First-principles data

crystal & symmetry & case & theory & remark & result & lab value \\
\hline
ordered NbW0.2Mo0.8(101) surface & P4/mmm, #123 & film thickness 12.5 Å & hybrid DFT (HSE06) & - & calculated band gap 0.00 eV & - \\
Bi2STeI2 & Pm, #6 & two-dimensional crystal, 2-layer & DFT (LDA) & doubtful & VBM depth below vacuum 6.34 eV & - \\
BaPtZn & P6_3/mmc, #194 & Cd substituting for Zn, 1 out of 12 & hybrid DFT (HSE06) & - & DOS within ~0.4 eV of EF 0.356 states/eV per atom & - \\
Si5CGe4 & P1, #1 & Sb substituting for Ge (site 4 of 4), 1 out of 12 & DFT (LDA) & doubtful: it includes the strain energy of another functional's geometry & substitution energy 0.95 eV & - \\
In3AlN3P(010) surface & Cm, #8 & film thickness 7.1 Å & DFT-PBEsol & - & VBM depth below vacuum 4.34 eV & - \\
SrPdSb(11-20) surface & P6_3/mmc, #194 & film thickness 9.0 Å & hybrid DFT (HSE06) & - & WF 4.02 eV & - \\
Hg5Zn2Se2Te5 & Cm, #8 & Cd substituting for Hg (site 5 of 5), 1 out of 15 & DFT-PBEsol & doubtful & substitution energy -0.45 eV & - \\
Ag3PSe4 & Pmn2_1, #31 & Ti substituting for P, 1 out of 4 & hybrid DFT (HSE06) & doubtful: it includes the strain energy of another functional's geometry & substitution energy -1.99 eV & - \\
LaZnAs2(100) surface & P4/nmm, #129 & film thickness 4.1 Å & rev-vdW-DF2 & - & WF 4.42 eV & - \\
HfZrCu2Sn4 & P4mm, #99 & neutral Zr-on-Cu antisite, 32-atom host supercell & hybrid DFT (HSE06) & - & DOS within ~0.4 eV of EF 0.330 states/eV per atom & - \\
hexagonal GeO2 & - & Mo substituting for Ge, 1 out of 9 & mBEEF & doubtful: it includes the strain energy of another functional's geometry & substitution energy 0.93 eV & - \\
CaAgZnSi2 & I-4m2, #119 & Mg substituting for Ag, 1 out of 5 & DFT (r2SCAN) & - & lattice parameter a 4.198 Å; lattice constant c 10.55 Å; mean distance between the dopant and its 4 nearest neighbours 2.594 Å; relative change in mean atomic volume 1.028 % & - \\
Mo6SnSe8 & R-3, #148 & neutral Se vacancy defect (3-fold site), 30-atom host supercell & GFN1-xTB (tight binding) & - & DOS within ~0.4 eV of EF 0.943 states/eV per atom & - \\
rock-salt GaP & - & - & PBEsol+D3(BJ) & - & calculated band gap 0.00 eV & GaP (F-43m): band gap 2.24 eV (p-type) \\
GdScGe(100) surface & I4/mmm, #139 & film thickness 8.4 Å & hybrid DFT (HSE06) & doubtful: it includes the strain energy of another functional's geometry & surface energy per unit area 1.30 J/m² & - \\
La2Cr2CSi2 & I4/mmm, #139 & - & DFT (r2SCAN) & - & DOS within ~0.4 eV of EF 0.735 states/eV per atom & - \\
Cu3BiS4 & Pmn2_1, #31 & Mo substituting for Bi, 1 out of 4 & r2SCAN+D3(BJ)-ATM & - & DOS within ~0.4 eV of EF 0.533 states/eV per atom & - \\
Ti2CF2 MXene & - & - & DFT (LDA) & - & DOS within ~0.4 eV of EF 0.344 states/eV per atom & - \\
In3Te(001) surface & Pnma, #62 & film thickness 6.5 Å & hybrid DFT (HSE06) & - & WF 3.96 eV & - \\
V2WB6 & P6/mmm, #191 & Ti substituting for vanadium, 1 out of 6 & SCAN & - & DOS within ~0.4 eV of EF 0.387 states/eV per atom & - \\
RuNi3Si8 & Fmmm, #69 & As substituting for Si, 1 out of 16 & MACE-MPA-0 (machine-learned potential) & - & substitution energy 0.74 eV & - \\
Ba2MgBi2 & Ibam, #72 & - & PET-MAD-S 1.6 (machine-learned potential) & - & formation energy -1.04 eV/atom & - \\
Yb2MnS4 thiospinel & - & neutral Yb vacancy defect, 28-atom host supercell & DFT (LDA) & 4f moments left out & DOS within ~0.4 eV of EF 0.334 states/eV per atom; spin polarization around the Fermi energy 98.42 %; total spin magnetic moment of the cell 17 μB; maximum spin magnetic moment on a single atom 3.886 μB & - \\
NbPo2H & R3m & sheet, 2 layers & HSE06+D3 & - & thickness t measured between outermost atomic centres 11.52 Å; average layer spacing d_avg 7.522 Å & - \\